{"formula": "tin platinum sulfide (Sn3Pt2S10)", "sg": "#164", "case": "neutral native tin interstitial, 45-atom cell", "xc": "r2SCAN+D3(BJ)", "remark": "doubtful: the cells may differ in a second way, such as a distortion that only some of them made, so their differences needn't come from the stated change", "largest displacement of a host atom [Å]": 1.745}
{"formula": "AuCuSi2", "sg": "P2/m", "case": "neutral Si-on-Cu antisite, 32-atom cell", "xc": "DFT-PBEsol", "largest displacement of a host atom [Å]": 0.432}
{"formula": "ZrFe12 intermetallic", "sg": "#71", "case": "neutral nitrogen at an interstitial site, 26-atom cell", "xc": "DFT-r2SCAN", "largest displacement of a host atom [Å]": 0.104}
{"formula": "La6PtSe5", "sg": "C2/m", "case": "neutral O interstitial, 36-atom cell", "xc": "DFT-r2SCAN", "largest displacement of a host atom [Å]": 0.280}